First-principles data

MnCo3Ga2 (P-3m1) by PBEsol+SOC -> density of states within about 0.4 eV of the Fermi level 0.679 states/eV per atom, largest spin moment on one atom 2.891 μB, largest orbital moment on one atom, in size 0.018 μB
Ni4AgSe8 (F-43m), +2.4% axial strain in the [111] direction by MS0 -> density of states within about 0.4 eV of the Fermi level 0.526 states/eV per atom
Ti2NbCo8Al (Fmmm), biaxial ε∥ = +2%, (001) plane by r²SCAN+rVV10 -> density of states within about 0.4 eV of the Fermi level 0.914 states/eV per atom
Sr3Ag2Zn2P4 (P-3m1), biaxial ε∥ = +1.2%, (10-10) plane by r2SCAN meta-GGA -> density of states within about 0.4 eV of the Fermi level 0.063 states/eV per atom, energy relative to the unstrained cell 2.296 meV/atom, mean in-plane stress, positive in tension 1.469 GPa
Sb3Ga3P2As4 (P3m1) by mTASK -> density of states within about 0.4 eV of the Fermi level 0.225 states/eV per atom
Zr4Ta4TeSe3 (I4mm) by HSEsol -> density of states within about 0.4 eV of the Fermi level 0.471 states/eV per atom
ScCoGeC (Pmc2_1) by r²SCAN+rVV10 -> density of states within about 0.4 eV of the Fermi level 0.525 states/eV per atom
TiCoSi (Pnma), +1% axial strain in the [100] direction by DFT (PBEsol) -> density of states within about 0.4 eV of the Fermi level 0.764 states/eV per atom, energy relative to the unstrained cell 0.797 meV/atom, uniaxial stress, positive in tension 2.355 GPa
Cu8Ti3 (C2/m) by TM -> density of states within about 0.4 eV of the Fermi level 0.678 states/eV per atom, spin polarisation near the Fermi level 4.94 %, largest spin moment on one atom 0.338 μB
Li7Mg5Ni4Ag2 (Cm), +1% biaxial strain in (001), no Poisson relaxation by HSEsol -> density of states within about 0.4 eV of the Fermi level 0.319 states/eV per atom
SrRhAg2F8 (I-4m2), external pressure of 4 GPa by r2SCAN meta-GGA -> density of states within about 0.4 eV of the Fermi level 0.377 states/eV per atom, spin polarisation near the Fermi level 86.65 %, largest spin moment on one atom 1.014 μB
C18H12CuS12 (P-1) by r²SCAN+rVV10 -> density of states within about 0.4 eV of the Fermi level 0.134 states/eV per atom
Pt3Ge (I4/mcm), at 9 GPa by r2SCAN meta-GGA (remark: doubtful: the average over energy may be far from the value at the Fermi level itself, and can even change the other way) -> density of states within about 0.4 eV of the Fermi level 0.332 states/eV per atom
Sb3Ga3N5As (P3m1), biaxial ε∥ = -0.5%, (0001) plane by HSE06+D3(BJ) -> density of states within about 0.4 eV of the Fermi level 0.150 states/eV per atom
La6Sn3S2 (I4/mmm) by r2SCAN meta-GGA -> density of states within about 0.4 eV of the Fermi level 0.593 states/eV per atom
HfMo6P4 (P-6m2), external pressure of 6 GPa by HSE06 hybrid DFT -> density of states within about 0.4 eV of the Fermi level 0.461 states/eV per atom
SnVPt2Se8 (P2/m) by rVV10 -> density of states within about 0.4 eV of the Fermi level 0.389 states/eV per atom, spin polarisation near the Fermi level 45.02 %, largest spin moment on one atom 1.438 μB
Fe6PtNi (P4/mmm), P4/mmm site ordering, fraction of unlike pairs = 33% by MS-B86bl -> density of states within about 0.4 eV of the Fermi level 0.767 states/eV per atom, spin polarisation near the Fermi level -55.85 %, largest spin moment on one atom 2.861 μB
Co2Ge (Pnma), FM ordering by HSE12s -> density of states within about 0.4 eV of the Fermi level 0.240 states/eV per atom, spin polarisation near the Fermi level -3.60 %, largest spin moment on one atom 1.960 μB
Fe2Co2Cu5Au3 (Cm), same cell size and shape as Fe2Co2Ni5Au3 by HISS -> density of states within about 0.4 eV of the Fermi level 0.229 states/eV per atom, spin polarisation near the Fermi level -14.19 %, largest spin moment on one atom 3.399 μB
BeHgPbSe4 (Ama2) by TM -> density of states within about 0.4 eV of the Fermi level 0.344 states/eV per atom
Fe6CoPtNi4 (Amm2) by r2SCAN meta-GGA -> density of states within about 0.4 eV of the Fermi level 0.692 states/eV per atom, spin polarisation near the Fermi level -61.39 %, largest spin moment on one atom 3.079 μB
HfCo6Ge6 (P6/mmm) by MS0 -> density of states within about 0.4 eV of the Fermi level 0.451 states/eV per atom
Ba4ZrTaRu2O12 (R-3m), +1% biaxial strain in the (0001) plane, other dimensions held by DFT (PBEsol) (remark: doubtful: the average over energy may be far from the value at the Fermi level itself, and can even change the other way) -> density of states within about 0.4 eV of the Fermi level 0.296 states/eV per atom, spin polarisation near the Fermi level -64.52 %